At the DFT-PBEsol level, BaIn2Te4 [P4/nbm] shows an average volume per atom of 36.2 Å³ per atom. According to DFT-PBEsol, NiAs-type NbS has a DOS within ~0.2 eV of EF of 0.654 states/eV per atom and a mean carrier speed at the Fermi energy of 5.216 10⁵ m/s. According to DFT-HSE06, AuFeI4 [I-4, no. 82] (at the lattice parameters of AgFeI4) has a max. atomic spin moment ms of 3.831 μ_B. In experiments on unstrained GaAs (F-43m), the thermal conductivity is 0.46 W/(cm K) (300 K). In experiments on unstrained GaAs (zincblende, F-43m), the thermal conductivity is 44 W/(m K) (300 K). According to DFT-r2SCAN, wurtzite GaAs [P63mc] (-1.5% biaxial strain in the (11-20) plane) (remark: doubtful: two programs disagree under PBEsol) has a directionally averaged lattice thermal conductivity κL at 300 K of 41.06 W m-1 K-1, a κL,c(300 K) of 41.34 W m-1 K-1 and a mean κ_lat of the monoisotopic crystal at T = 300 K of 41.97 W m-1 K-1.